DFT results

Formula & Space group & Method & Remark & Result \\
\hline
YScGa$_{2}$N$_{4}$ & I$\bar{4}$, #82 & PET-OMat-S+D3(BJ) (machine-learned potential) & - & G$_{VRH}$ 43.26 GPa; Young's modulus (Voigt–Reuss–Hill average) 117.8 GPa; elastic tensor component C$_{11}$ 199.2 GPa; elastic tensor component C$_{12}$ 116.5 GPa; elastic tensor component C$_{13}$ 127.6 GPa; elastic tensor component C$_{33}$ 147.6 GPa \\
TiPtSi2 & P4/mmm & MACE-MPA-0 (machine-learned potential) & doubtful: the cell is unstable against strain in DFT & G$_{VRH}$ 39.87 GPa; Young's modulus (Voigt–Reuss–Hill average) 112.2 GPa; elastic tensor component C$_{11}$ 227.9 GPa; elastic tensor component C$_{12}$ 195.0 GPa; elastic tensor component C$_{13}$ 175.2 GPa; elastic tensor component C$_{33}$ 273.4 GPa \\
Li3Co2NbO6 & C2/m & MACE-MPA-0 (machine-learned potential) & - & G$_{VRH}$ 44.89 GPa; Young's modulus (Voigt–Reuss–Hill average) 118.2 GPa; Poisson's ratio (Hill) 0.317; longitudinal acoustic velocity (polycrystalline average) 6.069 km s⁻¹; transverse wave speed c$_{T}$ in a polycrystalline solid 3.143 km s⁻¹; Debye temperature Θ$_{D}$ from the average sound velocity 486.6 K \\
HgGeNAs & P3m1, #156 & PBE & doubtful & G$_{VRH}$ 27.50 GPa; Young's modulus (Voigt–Reuss–Hill average) 72.42 GPa; elastic tensor component C$_{11}$ 111.5 GPa; elastic tensor component C$_{12}$ 47.78 GPa; elastic tensor component C$_{13}$ 30.97 GPa; elastic tensor component C$_{33}$ 151.8 GPa \\